trirutile Ta$_2$VO$_6$ by HSE06, on the structure from r²SCAN+U, of the electrons alone, at long wavelengths -> n (HSE06) 2.356, HSE06 birefringence 0.227
Lu4HfO8 in Cmc21 by HSE06, on the structure from PBE0, of the electrons alone, at long wavelengths -> n (HSE06) 1.830, HSE06 birefringence 0.037
thallium bismuth indium sulfide (Tl$_2$BiInS$_4$) in R$\bar{3}$m by HSE06, on the structure from r²SCAN, of the electrons alone, at long wavelengths -> n (HSE06) 3.172, HSE06 birefringence 0.128
TiGeO4 in Cmmm by HSE06, on the structure from r²SCAN, of the electrons alone, at long wavelengths -> n (HSE06) 2.210, HSE06 birefringence 0.225